vdW-DF3-opt1 gives hexagonal MgCuAs in P6₃/mmc, no. 194 a formation energy from the elements of -0.29 eV atom⁻¹.
PET-OMAD-S (machine-learned potential) predicts that Ni2In-type CaH2 in P63/mmc (started as P63/mmc) has a formation energy from the elements of -0.58 eV atom⁻¹. Experiment gives CaH2 (orthorhombic, Pnma) a formation enthalpy of -181.5 kJ/mol.
LDA predicts that tetragonal LuScTe in P4/nmm, no. 129 has a density of states N(E) averaged over approximately EF ± 0.2 eV of 0.830 states/eV per atom.
PBEsol predicts that orthorhombic Rb₂HgBi in Cmcm, no. 63 (remark: without LO-TO splitting) has a top zone-centre optical mode of 104 1/cm.
SevenNet-l3i5 (machine-learned potential) predicts that tetragonal Ti₄NbMo₃N₄ in I4mm, no. 107 has a θD^el of 561.5 K.
HSE06 gives Co4GaAl3 in Pmmm a formation energy from the elements of -0.36 eV atom⁻¹.
HSE06 predicts that tetragonal Pd₂PtSn in P4/mmm, no. 123 ((001)-plane biaxial strain: -4.5%) has an average volume per atom of 15.3 A^3/atom.
vdW-DF-cx predicts that orthorhombic Zr₃Co in Cmcm, no. 63 (shear strain of +2.25% between the [010] and [001] directions) has a density of states N(E) averaged over approximately EF ± 0.2 eV of 1.233 states/eV per atom.
r²SCAN gives trigonal Cu₂HfP₂ in P3̄m1, no. 164 (pressurized to 2 GPa) (remark: without LO-TO splitting) a top zone-centre optical mode of 367 1/cm.
TM gives Hf2TiNbN4 in P2/m a formation energy from the elements of -1.68 eV atom⁻¹.
GW (G0W0 from HSE06) predicts that SrZnSi2N4 in I-4 (on the lattice of CaZnSi2N4) has a theoretical minimum direct band gap of 4.209 eV.
r2SCAN+D3(BJ)-ATM gives monoclinic MgZnHgO₃ in P2/m, no. 10 a formation energy from the elements of -1.65 eV atom⁻¹.
r²SCAN gives CuAlBr4 in I-4 (on the lattice of CuAlCl4) (remark: without LO-TO splitting) a top zone-centre optical mode of 406 1/cm.
r²SCAN predicts that tetragonal TlInTeS₄ in I4̄, no. 82 has a CBM effective mass of 0.44 m0.
r²SCAN predicts that orthorhombic Mn₃CoRu₅Bi₃ in Imm2, no. 44 has an average distance from Co to its 8 nearest neighbors of 2.706 Å.
r²SCAN predicts that CdHg3Se4 in R3m (at 0.5 GPa) (remark: without LO-TO splitting) has a top zone-centre optical mode of 185 1/cm.